Calculated properties

compound & space group & method & result \\
\hline
RbPaOS$_2$ & #11 & r²SCAN+rVV10 & nearest neighbours (Pa–O) 1.86 Å; nearest neighbours (Pa–S) 2.69 Å; nearest neighbours (Rb–O) 2.80 Å \\
La$_4$NiGa & #11 & r²SCAN & nearest neighbours (La–Ni) 2.74 Å; nearest neighbours (La–Ga) 3.16 Å \\
Dy$_6$SbO$_{12}$ & #148 & r²SCAN & nearest neighbours (Sb–O) 2.00 Å; nearest neighbours (Dy–O) 2.21 Å \\
La$_2$H$_2$TeSe & #164 & r²SCAN & nearest neighbours (La–H) 2.42 Å; nearest neighbours (La–Se) 3.13 Å; nearest neighbours (H–Te) 3.27 Å \\
FeCo2GaN & P4/mmm & r²SCAN & nearest neighbours (Co–N) 1.86 Å; nearest neighbours (Fe–N) 1.89 Å; nearest neighbours (Fe–Ga) 2.63 Å \\
KMn(PO$_4$)$_2$ & #2 & r²SCAN+U & nearest neighbours (P–O) 1.54 Å; nearest neighbours (Mn–O) 1.87 Å; nearest neighbours (K–O) 2.71 Å \\
Sr$_2$CoRh$_2$ & #71 & r²SCAN & nearest neighbours (Co–Rh) 2.53 Å; nearest neighbours (Sr–Rh) 3.13 Å \\
InO2H & Pnnm & r²SCAN & nearest neighbours (O–H) 1.21 Å; nearest neighbours (In–O) 2.18 Å \\
FeRu$_5$Ga$_6$ & #71 & r²SCAN & nearest neighbours (Ru–Ga) 2.52 Å; nearest neighbours (Fe–Ga) 2.67 Å \\
Ca$_3$Ag$_4$Al$_4$ & #217 & r²SCAN & nearest neighbours (Ag–Al) 2.47 Å; nearest neighbours (Ca–Ag) 3.26 Å \\
V$_3$WCr & #12 & r²SCAN & nearest neighbours (V–Cr) 2.54 Å; nearest neighbours (V–V) 2.56 Å; nearest neighbours (W–Cr) 2.59 Å \\
C17H16N2O4S & P-1 & r²SCAN+rVV10 & nearest neighbours (H–N) 1.02 Å; nearest neighbours (C–H) 1.08 Å; nearest neighbours (C–O) 1.22 Å; nearest neighbours (C–N) 1.30 Å; nearest neighbours (C–C) 1.38 Å; nearest neighbours (C–S) 1.71 Å \\
Cs$_2$La$_2$Te$_3$S & #156 & r²SCAN+rVV10 & nearest neighbours (La–S) 2.98 Å; nearest neighbours (La–Te) 3.22 Å; nearest neighbours (Cs–S) 3.62 Å; nearest neighbours (Cs–Te) 3.77 Å \\
CaIn$_3$ & #139 & r²SCAN & nearest neighbours (Ca–In) 3.27 Å; nearest neighbours (In–In) 3.27 Å \\
BaAl4Se7 & Pmn21 & r²SCAN+rVV10 & nearest neighbours (Al–Se) 2.35 Å; nearest neighbours (Ba–Se) 3.51 Å \\
VW$_4$Se$_{10}$ & #160 & r²SCAN+rVV10 & nearest neighbours (V–Se) 2.48 Å; nearest neighbours (W–Se) 2.53 Å \\
TlPbYBr6 & P-31c & r²SCAN+rVV10 & nearest neighbours (Y–Br) 2.80 Å; nearest neighbours (Pb–Br) 3.02 Å; nearest neighbours (Tl–Br) 3.27 Å \\
ErTmW$_2$N$_6$ & #15 & r²SCAN & nearest neighbours (W–N) 1.78 Å; nearest neighbours (Tm–N) 2.25 Å; nearest neighbours (Er–N) 2.29 Å \\
TlAg2SnBr8 & P-1 & r²SCAN+rVV10 & nearest neighbours (Sn–Br) 2.59 Å; nearest neighbours (Ag–Br) 2.63 Å; nearest neighbours (Tl–Br) 3.27 Å \\
ScZr$_{11}$ & #191 & r²SCAN & nearest neighbours (Zr–Zr) 2.93 Å; nearest neighbours (Sc–Sc) 3.15 Å \\
Ca$_2$Mn$_2$N$_3$ & #12 & r²SCAN & nearest neighbours (Mn–N) 1.90 Å; nearest neighbours (Ca–N) 2.40 Å \\
MgGa$_2$As$_2$ & #10 & r²SCAN & nearest neighbours (Ga–Ga) 2.40 Å; nearest neighbours (Ga–As) 2.49 Å; nearest neighbours (Mg–As) 2.79 Å \\
V$_2$Mo$_3$Cr$_2$ & #12 & r²SCAN & nearest neighbours (V–Cr) 2.60 Å; nearest neighbours (V–Mo) 2.62 Å; nearest neighbours (Mo–Mo) 2.64 Å \\
Ba(AsF$_6$)$_2$ & #2 & r²SCAN+rVV10 & nearest neighbours (As–F) 1.69 Å; nearest neighbours (Ba–F) 2.78 Å \\
Ca$_2$PtGe$_2$ & #12 & r²SCAN & nearest neighbours (Pt–Ge) 2.52 Å; nearest neighbours (Ge–Ge) 2.57 Å; nearest neighbours (Ca–Ge) 3.06 Å \\
Pd$_{14}$CuAl & #38 & r²SCAN & nearest neighbours (Pd–Al) 2.63 Å; nearest neighbours (Pd–Cu) 2.64 Å; nearest neighbours (Pd–Pd) 2.71 Å \\
Ca$_2$RhIn$_8$ & #123 & r²SCAN & nearest neighbours (Rh–In) 2.76 Å; nearest neighbours (In–In) 2.97 Å; nearest neighbours (Ca–In) 3.25 Å \\
LiRuF4 & P21/c & r²SCAN & nearest neighbours (Ru–F) 1.96 Å; nearest neighbours (Li–F) 2.01 Å \\
MgZrRhPd & #216 & r²SCAN & nearest neighbours (Mg–Pd) 2.79 Å; nearest neighbours (Mg–Rh) 2.79 Å; nearest neighbours (Zr–Rh) 2.79 Å \\
Hf$_2$ZrSnN & #63 & r²SCAN & nearest neighbours (Hf–N) 2.25 Å; nearest neighbours (Zr–N) 2.30 Å; nearest neighbours (Hf–Sn) 2.95 Å \\
Tl3OsBr7 & P1 & r²SCAN+rVV10 & nearest neighbours (Os–Br) 2.43 Å; nearest neighbours (Tl–Br) 3.17 Å \\
YPt$_3$Sb & #107 & r²SCAN & nearest neighbours (Pt–Sb) 2.52 Å; nearest neighbours (Y–Pt) 2.94 Å \\